Within B3LYP-D4/C-PCM, the third transition state in the aqueous cleavage of the Si-N bond of SiF3-NHSiF3 (a cluster model of silicon nitride) by HF with H3O⁺ (3 further explicit waters, etchant at 1 mol/L, its parts already together, associative path; at this point: Si-N breaks) is found to have a Si-N distance (bond to the leaving group) of 2.570 Å and a magnitude of the imaginary frequency of 87 cm-1.